{"formula": "YWB₃", "sg": "No. 11", "xc": "r2SCAN", "states at Fermi level with spin-orbit coupling [per eV per atom]": 0.21, "cohesive energy with spin-orbit coupling [eV/atom]": 6.65}
{"formula": "Fe₂Pt₉Ag", "sg": "No. 123", "xc": "r2SCAN", "states at Fermi level with spin-orbit coupling [per eV per atom]": 0.73}
{"formula": "NdAuAs₂", "sg": "No. 62", "xc": "r2SCAN", "states at Fermi level with spin-orbit coupling [per eV per atom]": 0.12}
{"formula": "FeCo2Pt8", "sg": "C2/m", "xc": "r2SCAN", "states at Fermi level with spin-orbit coupling [per eV per atom]": 0.79, "cohesive energy with spin-orbit coupling [eV/atom]": 5.15}
{"formula": "MgPtSn", "sg": "No. 62", "xc": "r2SCAN", "states at Fermi level with spin-orbit coupling [per eV per atom]": 0.25}
{"formula": "Ti₂TaAl₅", "sg": "No. 139", "xc": "r2SCAN", "states at Fermi level with spin-orbit coupling [per eV per atom]": 0.58, "cohesive energy with spin-orbit coupling [eV/atom]": 4.72}
{"formula": "BaRhPt", "sg": "No. 74", "xc": "r2SCAN", "states at Fermi level with spin-orbit coupling [per eV per atom]": 0.52}
{"formula": "Ba2In2Sn2As", "sg": "C2/m", "xc": "r2SCAN", "states at Fermi level with spin-orbit coupling [per eV per atom]": 0.22}